Computed values

Pca2₁ Hf₀.₅Zr₀.₅O₂ with 3.12% Zn on cation sites, compensated by vacancies on 1.56% of O sites, Zr₁₆Hf₁₅ZnO₆₃ SQS (one configuration), (001) film, in-plane strain -2% biaxial, single domain, long axis labelled 1, polarization axis labelled 3 with its sense taken from the fluorite parent by PBEsol (remark: not checked against measurements) => elastic modulus C11 417 GPa, elastic modulus C22 375 GPa, elastic modulus C33 398 GPa, elastic modulus C23 146 GPa, elastic modulus C13 136 GPa, elastic modulus C12 186 GPa
gas-phase dissociative electron attachment e⁻ + AlH(NMe2) → Al(NMe2) + H⁻ by PBE0-D3(BJ)//ωB97X-D3(BJ) (remark: not checked against measurements) => thermodynamic threshold energy at 0 K 1.21 eV
HF₂⁻-mediated Si–O bond scission in the SiO₂ model cluster Si(OH)₃-OSiH₃ in water, 2 added explicit waters, c(etchant) = 1 mol/L, along the associative path by LC-ωPBE-D3(BJ)/SMD//B3LYP-D4 (remark: this method missed its lab check) => ΔG‡(25 °C, largest rise from reactants or any earlier minimum) 49.1 kJ mol⁻¹, per-bond log10 TST rate (rate in s⁻¹) for 1 M etchant at T = 25 °C 4.2
reaction chain-C6* → CCCCC* + C* on Si-terminated MnP-type RhSi(011) (axes b < a < c), chain-C6: a chain of bare carbon atoms by harmonic transition-state theory on rev-vdW-DF2 (remark: this method missed its lab check on barriers) => log₁₀ of the forward rate constant kf (s⁻¹) at 200 °C -9.3, log₁₀ of the forward rate constant kf (s⁻¹) at 300 °C -5.4, log₁₀ of the forward rate constant kf (s⁻¹) at 400 °C -2.6, log10(k_rev/s⁻¹) at 300 °C, per site at unit coverages 3.5
gas-phase dissociation Mo(iPrCp)2H2 → Mo(iPrCp)H2 + iPrCp by r2SCAN-D4//ωB97X-D3(BJ) (remark: not checked against measurements) => bond strength (BDE, 0 K) 4.76 eV
β-Si₃N₄(0001) with surface group densities of 6.0 nm⁻² (OH) and 6.0 nm⁻² (NH), reaction N-H* + Hf(NMe2)4 → N-Hf(NMe2)3* + HNMe2 (Hf(NMe2)4 = tetrakis(dimethylamido)hafnium) at a full inhibitor layer of (dimethylamino)trimethylsilane (bound by SiMe3(NMe2) + H* → SiC3H9* + C2H7N; 2.0 per nm²), surface cell area 1.50 nm², p = 10 Pa by transition-state theory on r2SCAN+rVV10 (remark: not checked against measurements; from a constrained structure, not a true saddle; the slab has a lower form; with estimated vibrations) => log10 of the frequency factor for reaction of the adsorbed molecule in s⁻¹ at 250 °C 12.4, lg(k/s⁻¹) for the reaction starting from the adsorbed state, 250 °C -42.2
a Si dangling bond (backed by two O and one Si) near the interface of SiO2 on Si(110), 1.4 Å into the amorphous SiO2 from interface 1, total charge +1, reaction: Si-H + H on an anion → bare Si + H2 by r2SCAN + transition-state theory with a kT/h prefactor (remark: one path at one site in one model; the same calculation in HSE06 missed its lab check) => log10 kf (kf in s⁻¹, ZPE-corrected) at 125 °C 10.6, log10 kf (kf in s⁻¹, ZPE-corrected) at 400 °C 11.8, log10 k_−1 (k_−1 in s⁻¹, reverse step, ZPE-corrected) at 125 °C 9.3, log10 k_−1 (k_−1 in s⁻¹, reverse step, ZPE-corrected) at 400 °C 11.0
NiSi (Pnma, orthorhombic), unsupported (010) film with a thickness of 1.17 nm, made, slab of 7 atomic layers, ordered H adlayer (3.5 atoms/nm²) on the top surface by RPBE on rescaled r2SCAN geometries => Fermi-level DOS normalized per conductor atom 0.340 states/(eV atom)
gas-phase reaction HfCl4 + Si(OCH3)(OSiH3)3 → Hf(CH3O)Cl3 + SiCl(OSiH3)3, second reactant: a molecular model of a methoxy group; surface modeled: silica by ωB97M-V//ωB97X-D3(BJ) (remark: another of the model's groups binds in the highest saddle, which may lie too low) => Eckart κ(T) for the highest transition state at T = 100 °C 1, Eckart κ(T) for the highest transition state at T = 200 °C 1, Eckart κ(T) for the highest transition state at T = 300 °C 1, Eckart κ(T) for the highest transition state at T = 400 °C 1
amorphous Ga-Zn oxide (Ga:Zn = 1:1), O atom (bonded to 3 Zn; 2.97 Å from the defect) at an O vacancy holding two H (charge +2; as one H on metal and a hydroxyl; the missing O was bonded to 2 Ga and 1 Zn; nearest metals Ga at 1.7 Å, Ga at 2.1 Å, Zn at 2.2 Å, Zn at 3.3 Å and Zn at 3.5 Å) by LAK on r2SCAN geometries (remark: such values missed their lab check; a learned potential made the glass) => ¹⁷O quadrupole coupling constant (C_Q) 4.52 MHz
bare a-InGaZnO₄, surface Zn atom (bonded to 4 O; 1.7 Å below the adsorbate-free surface's top heavy atom) beside reacted ZnMe2 (split into CH3Zn (on O) and CH3 (on In)), adsorption density 0.86 nm⁻² by r2SCAN ΔSCF on r2SCAN+rVV10 geometries (remark: its lab check passed, but had no case like this; one small patch, and a learned potential made the glass; its calibration, in a metal, may not carry over; other products may be lower) => Zn 2p3/2 core-electron binding energy (CEBE) from the adsorbate-free substrate's vacuum level on a scale anchored to one measured line 1027.53 eV
MnP-type ZrTe (Pnma), r2SCAN structure, axes b < c < a by LAK => average Fermi velocity 3.45 ×10⁵ m/s